Computed values

Q: What does GGA-PBEsol give for a neutral Ni-site vacancy (VNi) (site 2 of 2) in CoPtNi6 in P-6m2, no. 187 (supercell of 24 atoms)?
A: The N(E) within ~0.4 eV of EF is 1.480 states/eV per atom, the spin polarisation near the Fermi level is -65.44 %, the net spin magnetisation per cell is 17.71 μ_B and the largest atomic spin magnetic moment is 1.918 μ_B.

Q: What does r²SCAN give for a neutral Bi antisite on the Hf site (BiHf) in Hf2Pt2InBi in I-42d, no. 122 (supercell of 24 atoms)?
A: The average outward displacement of the defect's nearest neighbors is 0.063 Å and the max. displacement of host atoms is 0.138 Å.

Q: What does r2SCAN+rVV10 give for a neutral Sn antisite on the Rh site (SnRh) (10-fold site) in Rh5Sn7 in I4mm, no. 107 (36-atom host supercell, Sn-rich regime)?
A: The E_f is 1.14 eV.

Task: estimate the HSE result for ordered Sr0.5Ca0.5Mg2Ag in Pmm2, no. 25 (remark: doubtful: it includes the strain energy of another functional's geometry).
Answer: ΔH_mix relative to SrCaAg6 (Pmm2) and SrCaMg6 (Pmm2) -73.60 meV/atom

Q: What does r2SCAN+rVV10 give for Sc4FeCo3(100) in I4/mmm, no. 139 (8.7 Å thick film)?
A: The computed band gap Eg is 0.00 eV.

Task: estimate the r²SCAN result for a neutral W-site vacancy (v_W) (site 3 of 3) in VW5N6 in P-6m2, no. 187 (supercell of 48 atoms).
Answer: N(E) within ~0.4 eV of EF 0.385 states/eV per atom

Task: estimate the GGA-PBEsol result for IrRhCoAl3(110) in P4mm, no. 99 (6.2 Å thick film) (remark: doubtful).
Answer: magnetization M 0.05 μB per atom

Q: What does GGA-PBEsol give for a neutral Au-site vacancy (VAu) in a sheet of AuInTe2 (supercell of 32 atoms)?
A: The ionization potential is 4.96 eV.

Task: estimate the PBEsol+DMFT result for Hf2TiN2 in C2/m.
Answer: maximum long-time d-shell magnetic moment in the paramagnetic phase 0.094 μ_B, maximum equal-time d-shell moment 1.498 μ_B and quasiparticle mass enhancement factor m*/mb 1.076

Task: estimate the GGA-PBEsol result for a neutral Co-on-Cu antisite (next to 5 Al, 2 Co and 4 Cu) in CoCu5Al4 in C2/m (30-atom cell, from the pure elements).
Answer: E_f -0.16 eV

Q: What does DFT-LDA give for the (110) surface of In2GeTe in I-42d (4.5 Å film)?
A: The ionization potential is 5.08 eV.

Q: What does DFT-LDA give for Cu2PS4 in I-42m, no. 121?
A: The computed band gap Eg is 0.00 eV.

Task: estimate the GGA-PBEsol result for the (001) surface of Ru6Al5P in Immm (6.3 Å film).
Answer: surface energy per unit area 2.46 J/m²

Task: estimate the r²SCAN result for a neutral Cu vacancy in LaAgCuZn3 in P-6m2 (36-atom cell, from the pure elements).
Answer: E_f 0.70 eV

Q: What does PET-OMat-S (machine-learned potential) give for Sb at a substitutional site (SbCr) (14-fold site) in A15 Cr (site fraction 1/32)?
A: The substitution energy is 1.63 eV.

Task: estimate the GGA-PBEsol result for the (100) surface of beta-PbO2 in P42/mnm (12.5 Å film).
Answer: EA 7.40 eV